First-principles data

Co₂Pd₂SiGe (P3m1), -2.25% strain along [0001], no Poisson relaxation | PBEsol | average nearest-neighbor distance: 2.383 angstrom | minimum first-shell distance around Si: 2.316 angstrom | longest Si–X distance (X = first-shell neighbor): 2.316 angstrom
AlGa₂P₃O₁₂ (C2) | PBE | computed minimum direct band gap: 4.750 eV
Sc₇AlN₈ (Cmmm) | LDA | lattice constant a: 6.208 angstrom | b-axis length: 17.59 angstrom | c-axis lattice parameter: 3.109 angstrom | mass per unit volume: 4.440 g/cc | average nearest-neighbor distance: 2.168 angstrom
GeZrO₄ (Cmmm) | r2SCAN | ΔE_f: -2.71 eV atom⁻¹